First-principles data

Calculations on a neutral magnesium vacancy (next to 2 Mg and 6 Zn) in Mg4Zn3 in R-3, rhombohedral (28-atom simulation cell, Zn-rich chemical potentials) with PET-OMAD-S (machine-learned potential) yield a formation energy of 0.23 eV.

With r2SCAN, we obtain for P2WO8 in P-3m1, trigonal a mean electron effective mass of 0.69 m_e.

Calculations on a neutral palladium vacancy in ScPdCu in Cmcm, orthorhombic (36-atom supercell) with PBEsol yield a density of states within about 0.4 eV of the Fermi level of 0.678 states/eV per atom.

Calculations on a palladium substitutional on silicon in wurtzite-stannite MgCu2SiS4 (1/4 substitution) with MACE-MPA-0 (machine-learned potential) yield a substitution energy of 2.72 eV.

Calculations on a neutral Sr vacancy in SrPd4Si in Pmma (24-atom cell) with r2SCAN yield a density of states within about 0.4 eV of the Fermi level of 0.381 states/eV per atom.

Calculations on an ordered Si0.5Ge0.5(0 1 0) slab in P2_1/m, monoclinic (3.9 Å slab, dangling bonds saturated with H) with HSE06 yield a distance between the film's outermost nuclei other than H of 1.978 Å and a shortest distance between two atoms other than H of 2.341 Å.

Calculations on a chlorine substitutional on sulfur in AgCd2TlS4 in I-42m, tetragonal (1/16 substitution) with r2SCAN yield a substitution energy of -0.25 eV.

Calculations on SrAgBi in Pnma, orthorhombic with HSE06 (remark: doubtful: it includes the strain energy of another functional's geometry) yield a formation energy of -0.69 eV/atom.